Calculated properties

| Crystal | Symmetry | System | Functional | Result |
|---|---|---|---|---|
| TaMo4Sb4 | I4/m | - | r2SCAN | density 9.70 g/cm³; energy above competing phases -6 meV/atom; cohesive energy 4.59 eV/atom; states at Fermi level 0.36 per eV per atom |
| Rb2PtSe2 | Immm | - | r²SCAN+rVV10 | bulk modulus 35 GPa |
| Cu2MgS2 | I-42d | - | HSE06 | calculated least direct gap 3.00 eV; density 3.46 g/cm³ |
| Au$_3$Cu$_4$ | R-3m | - | r2SCAN | shear modulus 29 GPa; Young's modulus 80 GPa |
| Ga$_3$Zr$_5$ | P6$_3$/mcm | - | r2SCAN | energy of formation -0.6 eV per atom |
| Sr2PdO3 | Immm | - | G0W0 with spin-orbit coupling | calculated band gap 2.2 eV |
| FeMoO3 | Pnma | element: Mo | PBEsol+U+V (U and V by linear response) | largest moment of an atom by PBEsol+U+V 3.37 μB |
| Ta$_2$PbS$_3$ | P-6m2 | - | r²SCAN+rVV10 | density 9.44 g/cm³; energy above competing phases 15 meV/atom; cohesive energy 5.85 eV/atom; states at Fermi level 0.22 per eV per atom |
| VCuRb$_2$Se$_4$ | Fddd | - | r²SCAN+rVV10 | density 4.35 g/cm³; energy above competing phases -18 meV/atom; cohesive energy 3.76 eV/atom |
| ZrSrN$_2$ | R-3m | spin-restricted | r2SCAN | volume 15 Å³ per atom |
| PtZnO$_3$ | R-3 | - | r²SCAN+rVV10 | density 9.55 g/cm³; cohesive energy 4.32 eV/atom |
| HfMoI7 | C2/m | - | r²SCAN+rVV10 | density 5.63 g/cm³; energy above competing phases 7 meV/atom; cohesive energy 3.27 eV/atom |